Calculated properties

Formula  System  Theory  Remark  Result
H interstitial in amorphous In-W-O (In:W = 5:1)  sample average  HISS + transition-state theory with r2SCAN prefactors  a learned potential made the glass; the activation energy is too high, to judge by measurements on In-Ga-Zn oxides  log10 of the effective defect diffusivity in cm²/s at 100 °C, Fermi level at the conduction band minimum, including trapping at charge -1 -21.4; log10 of the effective defect diffusivity in cm²/s at 200 °C, Fermi level at the conduction band minimum, including trapping at charge -1 -17.1; log10 of the effective defect diffusivity in cm²/s at 300 °C, Fermi level at the conduction band minimum, including trapping at charge -1 -14.2; log10 of the effective defect diffusivity in cm²/s at 400 °C, Fermi level at the conduction band minimum, including trapping at charge -1 -12.3
interstitial H in amorphous In-Hf-Zn oxide (In:Hf:Zn = 3:1:2)  145-atom sample no. 5  HSE06 + transition-state theory with r2SCAN prefactors  a learned potential made the glass; the activation energy is too high, to judge by measurements on In-Ga-Zn oxides  common logarithm of the defect's diffusion coefficient in cm² s⁻¹, charge state +1, 100 °C -18.4; common logarithm of the defect's diffusion coefficient in cm² s⁻¹, charge state +1, 200 °C -14.9; common logarithm of the defect's diffusion coefficient in cm² s⁻¹, charge state +1, 300 °C -12.6; common logarithm of the defect's diffusion coefficient in cm² s⁻¹, charge state +1, 400 °C -11.0
interstitial H in amorphous In-Ga-Zn-O with an In:Ga:Zn atomic ratio of 1:2:1  sample average  DD-PBE0 + transition-state theory with r2SCAN prefactors  a learned potential made the glass; the activation energy is too high, to judge by measurements  common logarithm of the defect's diffusion coefficient in cm² s⁻¹, charge state +1, 100 °C -17.9; common logarithm of the defect's diffusion coefficient in cm² s⁻¹, charge state +1, 200 °C -14.5; common logarithm of the defect's diffusion coefficient in cm² s⁻¹, charge state +1, 300 °C -12.2; common logarithm of the defect's diffusion coefficient in cm² s⁻¹, charge state +1, 400 °C -10.7
interstitial H in amorphous In-Sn-Zn oxide (In:Sn:Zn = 3:1:2)  145-atom sample no. 5  HSE06 (relaxed in HSE06) + transition-state theory with r2SCAN prefactors  a learned potential made the glass; the activation energy is too high, to judge by measurements on In-Ga-Zn oxides  common logarithm of the defect's diffusion coefficient in cm² s⁻¹, charge state +1, 100 °C -17.7; common logarithm of the defect's diffusion coefficient in cm² s⁻¹, charge state +1, 200 °C -14.5; common logarithm of the defect's diffusion coefficient in cm² s⁻¹, charge state +1, 300 °C -12.5; common logarithm of the defect's diffusion coefficient in cm² s⁻¹, charge state +1, 400 °C -11.1
H interstitial in amorphous In-Ga-O (In:Ga = 1:5)  number of atoms: 180, sample index: 1  HSE06 + transition-state theory with r2SCAN prefactors  a learned potential made the glass; the activation energy is too high, to judge by measurements  common logarithm of the defect's diffusion coefficient in cm² s⁻¹, charge state +1, 100 °C -20.0
H_i in amorphous InGaZnO4 with a low mass density of 5.24 g/cm³  number of atoms: 168, sample index: 8  HSE06 (relaxed in HSE06) + transition-state theory with r2SCAN prefactors  a learned potential made the glass; the activation energy is too high, to judge by measurements  common logarithm of the defect's diffusion coefficient in cm² s⁻¹, charge state +1, 100 °C -19.4; common logarithm of the defect's diffusion coefficient in cm² s⁻¹, charge state +1, 200 °C -15.8; common logarithm of the defect's diffusion coefficient in cm² s⁻¹, charge state +1, 300 °C -13.5; common logarithm of the defect's diffusion coefficient in cm² s⁻¹, charge state +1, 400 °C -11.9
interstitial H in amorphous In-Ga-Zn oxide (In:Ga:Zn = 2:1:3)  162-atom sample no. 7  HSE06 + transition-state theory with r2SCAN prefactors  a learned potential made the glass; the activation energy is too high, to judge by measurements  log10 of the effective defect diffusivity in cm²/s at 100 °C, Fermi level at the conduction band minimum, including trapping at charge -1 -17.2; log10 of the effective defect diffusivity in cm²/s at 200 °C, Fermi level at the conduction band minimum, including trapping at charge -1 -14.0; log10 of the effective defect diffusivity in cm²/s at 300 °C, Fermi level at the conduction band minimum, including trapping at charge -1 -11.9
an O vacancy in amorphous In-Zn oxide (In:Zn = 1:2)  156-atom sample no. 5  HSE06 (relaxed in HSE06) + transition-state theory with r2SCAN prefactors  a learned potential made the glass; not checked against measurements; corrected for the glass's own relaxation  log10 of the effective defect diffusivity in cm²/s at 200 °C, Fermi level at the conduction band minimum, including trapping at charge 0 -15.5; log10 of the effective defect diffusivity in cm²/s at 400 °C, Fermi level at the conduction band minimum, including trapping at charge 0 -10.9
interstitial H in amorphous In-Si-Zn oxide (In:Si:Zn = 3:1:2)  mean over samples  HSE06 (relaxed in HSE06) + transition-state theory with r2SCAN prefactors  a learned potential made the glass; the activation energy is too high, to judge by measurements on In-Ga-Zn oxides  log10 of the effective defect diffusivity in cm²/s at 100 °C, Fermi level at the conduction band minimum, including trapping at charge -1 -17.5; log10 of the effective defect diffusivity in cm²/s at 200 °C, Fermi level at the conduction band minimum, including trapping at charge -1 -14.1; log10 of the effective defect diffusivity in cm²/s at 300 °C, Fermi level at the conduction band minimum, including trapping at charge -1 -11.9; log10 of the effective defect diffusivity in cm²/s at 400 °C, Fermi level at the conduction band minimum, including trapping at charge -1 -10.4
H interstitial in amorphous In-Ga-O (In:Ga = 1:1)  number of atoms: 180, sample index: 4  DD-PBE0 + transition-state theory with r2SCAN prefactors  a learned potential made the glass; the activation energy is too high, to judge by measurements  common logarithm of the defect's diffusion coefficient in cm² s⁻¹, charge state +1, 100 °C -18.3; common logarithm of the defect's diffusion coefficient in cm² s⁻¹, charge state +1, 200 °C -14.6; common logarithm of the defect's diffusion coefficient in cm² s⁻¹, charge state +1, 300 °C -12.3
missing oxygen atom in the amorphous Ga2O3 network  number of atoms: 180, sample index: 2  DD-PBE0 + transition-state theory with r2SCAN prefactors  a learned potential made the glass; not checked against measurements; the highest saddle's energy is only estimated  log10 of the effective defect diffusivity in cm²/s at 100 °C, Fermi level at the conduction band minimum, including trapping at charge 0 -49.1
O vacancy in amorphous In–Ga–Zn–O with a cation ratio In:Ga:Zn of 4:1:1  number of atoms: 174, sample index: 5  HISS + transition-state theory with r2SCAN prefactors  a learned potential made the glass; not checked against measurements; a lower path may be missing  common logarithm of the defect's diffusion coefficient in cm² s⁻¹, charge state +2, 100 °C -20.9; common logarithm of the defect's diffusion coefficient in cm² s⁻¹, charge state +2, 200 °C -17.0; common logarithm of the defect's diffusion coefficient in cm² s⁻¹, charge state +2, 300 °C -14.4; common logarithm of the defect's diffusion coefficient in cm² s⁻¹, charge state +2, 400 °C -12.6
O vacancy in amorphous In–Ga–Zn–O with a cation ratio In:Ga:Zn of 3:1:2  number of atoms: 168, sample index: 3  DD-PBE0 + transition-state theory with r2SCAN prefactors  a learned potential made the glass; not checked against measurements; corrected for the glass's own relaxation  log10 of the effective defect diffusivity in cm²/s at 300 °C, Fermi level at the conduction band minimum, including trapping at charge 0 -14.0
interstitial H in amorphous In-Ga-Zn-O with an In:Ga:Zn atomic ratio of 1:1:4  sample average  DD-PBE0 + transition-state theory with r2SCAN prefactors  a learned potential made the glass; the activation energy is too high, to judge by measurements  common logarithm of the defect's diffusion coefficient in cm² s⁻¹, charge state +1, 100 °C -16.6; common logarithm of the defect's diffusion coefficient in cm² s⁻¹, charge state +1, 200 °C -13.3
missing oxygen atom in the amorphous In2O3 network  number of atoms: 180, sample index: 2  DD-PBE0 + transition-state theory with r2SCAN prefactors  a learned potential made the glass; not checked against measurements; corrected for the glass's own relaxation  common logarithm of the defect's diffusion coefficient in cm² s⁻¹, charge state +2, 100 °C -18.5; common logarithm of the defect's diffusion coefficient in cm² s⁻¹, charge state +2, 200 °C -14.8; common logarithm of the defect's diffusion coefficient in cm² s⁻¹, charge state +2, 300 °C -12.3; common logarithm of the defect's diffusion coefficient in cm² s⁻¹, charge state +2, 400 °C -10.6
H interstitial in amorphous Ga-Zn-O (Ga:Zn = 1:1)  number of atoms: 162, sample index: 8  HSE06 + transition-state theory with r2SCAN prefactors  a learned potential made the glass; the activation energy is too high, to judge by measurements  common logarithm of the defect's diffusion coefficient in cm² s⁻¹, charge state +1, 100 °C -15.6